* orthorhombic Tl2ZnMgCs2F8 (space group Amm2): HSE06 E_form -2.66 eV/atom
* hexagonal ZnLaAsN(11-20) surface (space group P63mc), 4.0 Å thick film: HSE06 electron work function 4.26 eV
* HgZn3Se3Te (space group P3m1), Bi substituting for Te, 1 in 4: r2SCAN+rVV10 energy of substitution 0.92 eV
* tetragonal TaHfVC3(100) surface (space group I4mm), 4.7 Å thick film: PET-MAD-S 1.6 (machine-learned potential) surface energy σ 3.69 J/m2
* triclinic ZnAg2AsSe3S (space group P1): PET-MAD-S 1.6 (machine-learned potential) E_form -0.25 eV/atom
* rhombohedral GaTi2N(11-20) surface (space group R3m), 5.9 Å thick film: HISS electron work function 3.30 eV
* monoclinic RhRb3CsO4 (space group Cm): r2SCAN volume 22.2 Å³/atom
* monoclinic Al3GaP2Sb2(010) surface (space group Cm), 10.3 Å thick film: AM05 E_vac − E_VBM 4.95 eV
* Cr3C (space group Pnma), (010) surface, 9.9 Å film: HSE06 electronic DOS in a window of about ±0.2 eV centered on the Fermi energy 0.580 states/eV per atom
* tetragonal Ni8PtFe6Mn (space group I4mm): PBEsol E_form -0.05 eV/atom
* trigonal FeNaO6I(11-20) surface (space group P312), 5.0 Å thick film: vdW-DF2 (remark: doubtful) electron affinity 6.27 eV
* tetragonal Hf3Te2 (space group I4/mmm), 2D sheet, 1-layer-thick film: HSE06+D3(BJ) electron work function 4.02 eV
* MgLa2N2 (space group I4/mmm): PBEsol frequency of the lowest Γ-point optical mode (negative values denote imaginary frequencies) 111.9 cm-1
* tetragonal ZnCu2Sr2O2Se2 (space group I4/mmm), As replacing Se (AsSe), 10% As doping: r2SCAN a-axis length 4.052 Å, lattice parameter c 18.45 Å, mean dopant–neighbour distance over the 4 closest atoms 2.410 Å, relative change in volume per atom 0.142 %
* hexagonal CuMgP(11-20) surface (space group P63mc), 5.9 Å thick film: HSE12s (remark: doubtful: it includes the strain energy of another functional's geometry) surface energy σ 0.70 J/m2
* triclinic K2Sb2SSe3 (space group P1): mBEEF (remark: doubtful: it includes the strain energy of another functional's geometry) E_form -0.80 eV/atom
* trigonal Ga6P5Sb (space group P3m1), neutral Sb vacancy (VSb), 48 atoms per supercell: WC (remark: doubtful) total magnetic moment per cell 0.993 μB, largest atomic spin magnetic moment 0.093 μB
* Sr3RhN3 (space group P63/m): OFR2 electronic DOS in a window of about ±0.4 eV centered on the Fermi energy 0.610 states/eV per atom
* hexagonal GaPtU (space group P-62m): HSE06 electronic DOS in a window of about ±0.4 eV centered on the Fermi energy 0.435 states/eV per atom, spin polarisation near the Fermi level 12.98 %, largest atomic spin magnetic moment 2.134 μB
* tetragonal CdNi6Mn (space group P4/mmm): PBEsol net magnetic moment μ 0.68 μB/atom
* Mg3Rh2NiIn3 (space group P-62m), (10-10) surface, 19.6 Å film: r2SCAN+rVV10 electronic DOS in a window of about ±0.2 eV centered on the Fermi energy 0.429 states/eV per atom
* monoclinic ThSrK2Se4 (space group P2/m), La replacing Th (LaTh), 1 of 4 replaced: r2SCAN+SOC (remark: doubtful: it includes the strain energy of another functional's geometry) energy of substitution 1.27 eV
* monoclinic GaAuAg2F6(010) surface (space group C2/m), 8.5 Å thick film: r2SCAN+D3(BJ)-ATM electron affinity 4.71 eV
* tetragonal CoRh9Ir2 (space group P4/mmm), neutral B interstitial defect (B_i), 48-atom supercell, referenced to the pure elements: r2SCAN (remark: not the ground state) formation energy E_f -0.03 eV
* Fe3Al5 (space group P4/mmm), (110) surface, 8.3 Å film: MEAM (force field) surface energy σ 1.17 J/m2
* PtNiCu2 (space group I-4m2): r2SCAN (remark: doubtful: it includes the strain energy of another functional's geometry) E_form -0.07 eV/atom
* cubic In5CaO8 (space group F-43m): r2SCAN+SOC (remark: doubtful: the k-mesh, or the interpolation on it, may be too coarse) electronic DOS in a window of about ±0.4 eV centered on the Fermi energy 0.101 states/eV per atom
* tetragonal Ni5ZrSc4(101) surface (space group P4/mmm), 12.2 Å thick film: HSE06 electronic DOS in a window of about ±0.2 eV centered on the Fermi energy 0.541 states/eV per atom
* stannite InZn2CuS4: MACE-MPA-0 (machine-learned potential) volume 21.1 Å³/atom
* Nb2W2Mo (space group Fmm2), (010) surface, 4.5 Å film: BEEF-vdW electron work function 4.67 eV
* Cd3ZnS3Se (space group Amm2), In substituting for Cd (next to 2 S and 2 Se), 1 in 12: PBEsol calculated widest band gap in the vicinity of the Fermi level 0.729 eV, calculated HOMO-LUMO gap 0.000 eV
* rhombohedral MoBaF6 (space group R-3): r2SCAN a-axis length 6.468 Å, lattice parameter c 15.57 Å, ρ 3.066 g/cm^3, mean distance to the closest neighbouring atom 2.038 Å, smallest interatomic separation 1.959 Å